Calculations on ordered RbCl0.5I0.5 in P4/mmm with HSE06@PBE yield a theoretical largest Eg near the Fermi energy of 4.396 eV and a theoretical occupied-unoccupied gap of 4.396 eV.
With PBEsol, we obtain for N substituting for C in C in I41/amd (under -1% of biaxial strain in the (001) plane, 1 in 32) a theoretical largest Eg near the Fermi energy of 3.398 eV and a theoretical occupied-unoccupied gap of 0.000 eV. In the lab, undoped C (diamond, Fd-3m) shows a band gap of 5.5 eV (300 K).